DFT results

crystal & symmetry & functional & formation energy [eV/atom] \\
\hline
B2BaHfO6 & R-3m, #166 & GGA-PBE & -2.95 \\